Calculated properties

Formula; Method; net change in energy since the start [eV]
Si: the Si(001) surface with 2 As and 4 H added, structure ecf54d; PBEsol; -0.51